Simulation summary

r2SCAN run on diffusion of the Al self-interstitial along the coincidence interface of Al3Sc(111) with N-terminated wurtzite AlN(000-1), 4:13 heterointerface supercell, azimuthal angle 13.9°, misfit strain of 3.2% and 3.2% accommodated in AlN (remark: this method missed its lab check; an idealized interface) finished: defect formation energy at the boundary minus that of the same defect in bulk Al3Sc = -2.87 eV